Q: What does TASK on r2SCAN geometries give for β-Ga₂O₃:B (C2/m) with [B] = 3.2×10²¹ cm⁻³ (8.33% of the Ga sites) (periodically repeated neutral dopants, site with 4 O neighbors, r2SCAN lattice constants of the pristine host, no SOC) (remark: not checked against measurements)?
A: The no. of free carriers per dopant (host conduction or valence band) is 0.00.

Q: What does optB88-vdW//rev-vdW-DF2 give for TiCl2 (R3m) (remark: not checked against measurements)?
A: The harmonic ΔG of formation from Ti(s) + Cl₂(g) at 200 °C and 1 bar Cl₂ is -1.480 eV atom⁻¹, the harmonic ΔG of formation from Ti(s) + Cl₂(g) at 300 °C and 1 bar Cl₂ is -1.420 eV atom⁻¹ and the harmonic ΔG of formation from Ti(s) + Cl₂(g) at 400 °C and 1 bar Cl₂ is -1.360 eV atom⁻¹.

Q: What does r2SCAN with half a core hole give for an O atom (neighbours Ga at 1.87 Å (which has 4 O), Ga at 1.88 Å (4 O), In at 2.20 Å (6 O)) in amorphous InGaZnO4 (cooled at 270 K/ps) (defect-free, quenched sample 2, 1 eV broadening, energy scale calibrated to ZnO's measured peak) (remark: not checked against measurements; a learned potential made the glass)?
A: The O K-edge absorption cross section at the 1st of 2 peaks is 1.26 Mb and the peak absorption cross section at the oxygen K edge (2nd peak out of 2) is 0.37 Mb.

Task: estimate the LAK on r2SCAN geometries result for an In atom (neighbours O at 2.05, 2.14, 2.20, 2.21 and 2.32 Å; nearest metal Zn at 3.02 Å; 2.32 Å from the defect) at an O vacancy (charge +1; the missing O was bonded to 1 In, 1 Ga and 1 Zn; nearest metals Ga at 2.0 Å, Zn at 2.2 Å, In at 2.3 Å, In at 2.9 Å and Zn at 3.2 Å) in amorphous mixed oxide of indium, gallium and zinc in the atomic proportions 2:1:3 (remark: not checked against measurements; a learned potential made the glass; the isotropic part lacks core polarization; this form is never the stable one in HSE06).
Answer: a_iso(¹¹⁵In) 132 MHz, ¹¹⁵In hyperfine coupling tensor principal component (smallest in magnitude) 125 MHz, ¹¹⁵In HFCC (intermediate-magnitude principal component) 125 MHz and ¹¹⁵In hyperfine coupling tensor principal component (largest in magnitude) 147 MHz

Q: What does harmonic transition-state theory on RPBE//rev-vdW-DF2 give for the reaction Al(C2H5)I2* → AlI2* + C2H5* on Al-terminated θ-CuAl2(001)?
A: The log10 of the forward rate coefficient in s⁻¹ at 200 °C is 2.5, the log10 of the forward rate coefficient in s⁻¹ at 300 °C is 4.1, the log10 of the forward rate coefficient in s⁻¹ at 400 °C is 5.3, the log10 of the reverse rate constant in s⁻¹ at 300 °C, per site at unit coverages is 5.2 and the reactive sticking coefficient at 300 °C (log10) is -4.7.

Task: estimate the r2SCAN+rVV10 result for wurtzite AlN with Ca on 6.25% of the cation sites and compensating vacancies on 2.08% of the N sites (stress-free, one quasi-random Al45Ca3N47 cell).
Answer: effective number of nearest neighbors of Al 3.9, mean bond length of aluminum atoms 1.890 Å, effective number of nearest neighbors of Ca 3.6, mean bond length of calcium atoms 2.246 Å, effective number of nearest neighbors of N 3.8 and mean bond length of nitrogen atoms 1.894 Å

Task: estimate the B2GP-PLYP-D3(BJ)//ωB97X-D3(BJ) result for the gas-phase ion-pair dissociation e⁻ + GeCl(NH₂) → Ge(NH₂)⁺ + Cl⁻ + e⁻ (remark: not checked against measurements).
Answer: Eth (thermochemical, 0 K) 7.45 eV

Q: What does RPBE//rev-vdW-DF2 give for H₂O(ads) → OH(ads) + H(ads) on the Ni(111) surface (remark: not checked against measurements)?
A: The reaction energy E_rxn, non-interacting separate adsorbates is -0.17 eV.